the reaction MoO2Br2* + Si* → MoO2Br* + SiBr* on Si-terminated Mo3Si(110) precovered with 11.8 O per nm², 1.35 nm² cell by rev-vdW-DF2 (remark: the layer has a lower arrangement that the search missed; the surface itself rearranges; the layer rearranges into a higher form than its reference, and a lower one may exist; the barrier may be too low, as DFT didn't follow the whole path; DFT didn't follow the whole path) -> Mo-Br separation at the saddle point for the dissociating bond 3.22 angstrom, TS Br···Si distance (bond formation) 2.34 angstrom, magnitude of the imaginary frequency at the transition state in the rigid-slab approximation 33 cm^-1, q_Bader(ads) at the TS -0.72 e, ZPVE correction to the forward barrier height -0.02 eV
decomposition of adsorbed MoBr3 to adsorbed MoBr2 and adsorbed Br on the silicon-terminated (10-11) face of hexagonal MoSi2 by rev-vdW-DF2 -> Mo-Br separation at the saddle point for the dissociating bond 3.52 angstrom, magnitude of the imaginary frequency at the transition state in the rigid-slab approximation 37 cm^-1, q_Bader(ads) at the TS -1.11 e, ZPVE correction to the forward barrier height -0.01 eV